Crystal; Space group; System; Theory; Result
CdGa2GeN4; Pmn21; temperature: 300; Boltzmann equation in PET-MAD, on a structure that the potential relaxed and DFT didn't; "MLIP-BTE fraction of phonon thermal conductivity arising from intermode tunneling at 300 K 0.31 %; four-phonon scattering rate normalized to the total rate for heat-carrying phonons at 300 K (BTE with MLP force constants) 2.8 %; MFP below which phonons contribute 50% of κ_lat at 300 K (ML potential, BTE) 390.9 nm; κ_lat (a axis, 300 K, MLIP-BTE) 41.91 W/(m K); BTE-calculated LTC along the b axis at 300 K using a machine-learning force field (MLFF) 39.84 W/(m K); κ_L,c(300 K) from MLIP + phonon BTE 46.89 W/(m K)"
LiTaIrAl; F-43m; temperature: 300, mass of: Al, mass: 1.0; Boltzmann equation in r2SCAN, with Al's mass set to 1; "wave-like tunneling fraction of the lattice thermal conductivity at 300 K from the Boltzmann transport equation in r2SCAN with the mass of one element altered 0.36 %; relative weight of four-phonon processes in the scattering of heat-conducting phonons at 300 K after changing the mass of one atomic species (r2SCAN Boltzmann transport) 12.0 %; phonon MFP at 50% κ_L accumulation at 300 K from the r2SCAN BTE with the atomic mass of one element modified 173.4 nm; κ_L along a at 300 K (BTE, r2SCAN, one element's mass modified) 65.63 W/(m K); κ_l,b (300 K, BTE, r2SCAN, mass substitution on one element) 65.63 W/(m K); κ_L along c at 300 K (r2SCAN BTE, mass of one atomic species changed) 65.63 W/(m K)"
Ti4N3; Cmmm; -; r2SCAN meta-GGA; V/N 10.8 A^3/atom
BeNiO2; P3m1; -; r2SCAN+U; K_0 191 GPa